Computed values

When the (001) surface of marcasite LiO2 (Pnnm) (ending in LiO2 over LiO2) is calculated with DFT-r2SCAN, the direction-averaged surface stress (tensile positive) is 0.1 N/m.

When a Heusler Ni2HfAl(110) slab (No. 225) (terminated by Ni2HfAl over Ni2HfAl) is calculated with DFT-r2SCAN, the direction-averaged surface stress (tensile positive) is 3.7 N/m.

When a tetragonal SrPtAuSn2(101) slab (No. 129) (terminated by half a plane of Sr over AuSn) is calculated with DFT-r2SCAN, the direction-averaged surface stress (tensile positive) is 0.7 N/m.

When a cubic Ru2TiGe(110) slab (No. 225) (terminated by Ru2TiGe over Ru2TiGe) is calculated with DFT-r2SCAN, the direction-averaged surface stress (tensile positive) is 3.3 N/m.

We ran DFT-r2SCAN on the (103) surface of PuPd2Si2 (I4/mmm) (ending in Pd over Si) and found that its direction-averaged surface stress (tensile positive) is 0.8 N/m.

When a monoclinic Ca2NbN3(11-1) slab (No. 15) (terminated by half a plane of Ca2N2 over CaNb) is calculated with DFT-r2SCAN, the direction-averaged surface stress (tensile positive) is -0.3 N/m.

We ran DFT-r2SCAN on a monoclinic Zr8ON2(001) slab (No. 12) (terminated by half a plane of O over Zr4N) and found that its direction-averaged surface stress (tensile positive) is 1.8 N/m.

When the (001) surface of LaRuBN (P4/nmm) (ending in N over La) is calculated with DFT-r2SCAN, the direction-averaged surface stress (tensile positive) is 3.0 N/m.

We ran r2SCAN+rVV10 on a cubic PrAs(110) slab (No. 225) (terminated by PrAs over PrAs) and found that its direction-averaged surface stress (tensile positive) is 0.9 N/m.

We ran DFT-r2SCAN on a (110) slab of monoclinic Ba5Nb2O9(O2) (No. 15) (terminated by half a plane of Ba4O2 over O) and found that its direction-averaged surface stress (tensile positive) is 0.7 N/m.

When a monoclinic Li2CuO2(20-1) slab (No. 12) (terminated by Li over O) is calculated with DFT-r2SCAN, the direction-averaged surface stress (tensile positive) is 0.6 N/m.

When a rhombohedral NiRhF6(0001) slab (No. 148) (terminated by half a plane of Ni over 3 F) is calculated with DFT-r2SCAN, the direction-averaged surface stress (tensile positive) is -1.3 N/m.

When a tetragonal LaIrPtAl2(100) slab (No. 129) (terminated by LaIrPtAl2 over LaIrPtAl2) is calculated with DFT-r2SCAN, the direction-averaged surface stress (tensile positive) is 1.2 N/m.

When a tetragonal Fe3NiAl4(104) slab (No. 123) (terminated by Fe3NiAl4 over Fe3NiAl4) is calculated with DFT-r2SCAN, the direction-averaged surface stress (tensile positive) is 2.8 N/m.

When a cubic GdPt4In(100) slab (No. 216) (terminated by half a plane of Gd over 2 Pt) is calculated with DFT-r2SCAN, the direction-averaged surface stress (tensile positive) is 2.0 N/m.

When a trigonal Hf6CN2(10-11) slab (No. 162) (terminated by Hf over N, Hf, Hf and C) is calculated with DFT-r2SCAN, the direction-averaged surface stress (tensile positive) is 0.9 N/m.

When a trigonal SrLaZn2Si2(10-11) slab (No. 164) (terminated by half a plane of La over Zn) is calculated with DFT-r2SCAN, the direction-averaged surface stress (tensile positive) is 0.4 N/m.

When an orthorhombic MnAlF5(001) slab (No. 63) (terminated by half a plane of Mn over 2 F) is calculated with r2SCAN+U, the direction-averaged surface stress (tensile positive) is 1.0 N/m.

We ran DFT-r2SCAN on the (001) surface of TaRhP (Pnma) (ending in Ta over P) and found that its direction-averaged surface stress (tensile positive) is 3.2 N/m.

We ran DFT-r2SCAN on a CsCl-type TiRu(110) slab (terminated by TiRu over TiRu) and found that its direction-averaged surface stress (tensile positive) is 2.6 N/m.

We ran DFT-r2SCAN on an oP10-CrB4(101) slab (terminated by B over B and Cr) and found that its direction-averaged surface stress (tensile positive) is 0.2 N/m.

We ran DFT-r2SCAN on a M-fergusonite TbNbO4(010) slab (terminated by 2 O over Tb) (remark: 4f levels left out) and found that its direction-averaged surface stress (tensile positive) is 1.2 N/m.

We ran DFT-r2SCAN on a tetragonal MnGaGe(111) slab (No. 129) (terminated by GaGe over 2 Mn) and found that its direction-averaged surface stress (tensile positive) is 0.8 N/m.

When the (210) surface of YbNi (Pnma) (ending in Ni over Yb) is calculated with DFT-r2SCAN, the direction-averaged surface stress (tensile positive) is 0.9 N/m.

We ran DFT-r2SCAN on the (010) surface of Sr3Zn3In (Cmcm) (ending in 2 Sr over Zn) and found that its direction-averaged surface stress (tensile positive) is 0.8 N/m.

We ran r2SCAN+rVV10 on a tetragonal Ca2Bi(001) slab (No. 139) (terminated by Ca over Bi) and found that its direction-averaged surface stress (tensile positive) is 0.8 N/m.

We ran DFT-r2SCAN on a cubic Cr4GeS8(110) slab (No. 216) (terminated by S (out of CrS2) over CrS (out of CrS2) and Cr2GeS4) and found that its direction-averaged surface stress (tensile positive) is 0.6 N/m.

We ran DFT-r2SCAN on an orthorhombic Sc5Al(010) slab (No. 65) (terminated by Sc over Sc and ScAl) and found that its direction-averaged surface stress (tensile positive) is 0.8 N/m.

When a cubic ordered In0.875Ga0.125P(100) slab (No. 216) (terminated by half a plane of In over 4 P) is calculated with r2SCAN+rVV10, the direction-averaged surface stress (tensile positive) is 0.2 N/m.

We ran DFT-r2SCAN on a rhombohedral ScAl3(0001) slab (No. 166) (terminated by ScAl3 over ScAl3) and found that its direction-averaged surface stress (tensile positive) is 2.3 N/m.

We ran r2SCAN+rVV10 on the (001) surface of BaCaSiS4 (P21/m) (ending in Ba over S) and found that its direction-averaged surface stress (tensile positive) is 0.3 N/m.

When an orthorhombic LaSb2(110) slab (No. 64) (terminated by LaSb2 over LaSb2) is calculated with r2SCAN+rVV10, the direction-averaged surface stress (tensile positive) is 0.6 N/m.